We ran PBE on a (111)-oriented surface of cubic aluminum (Al) (space group Fm-3m) (7.0 Å thin film) (remark: doubtful) and found that its mean density of states in a window of roughly ±0.2 eV centred on E<sub>F</sub> is 0.358 states/eV per atom.

We ran optB88-vdW on 3R-niobium disulfide and found that its mean density of states in a window of roughly ±0.2 eV centred on E<sub>F</sub> is 0.887 states/eV per atom and its average Fermi velocity is 2.423 10⁵ m/s.